Calculated properties

According to PBEsol ΔSCF on r²SCAN geometries, the O vacancy complexed with a Na atom occupying a Zn lattice site in zinc monoxide (charge +1, atom: Na with 3 O at 2.15 to 2.18 Å, part of the defect) (remark: such values missed their lab check, which had only other elements) has a Na 1s core-level shift with respect to Na_Zn in the -1 charge state of 1.78 eV.